Calculated properties

PW91 gives KNaBiNbO6 in F-43m, cubic (remark: doubtful: it includes the strain energy of another functional's geometry) an E_mix (ref. K2BiNbO6 and Na2BiNbO6, both Fm-3m) of 1.659 meV/atom.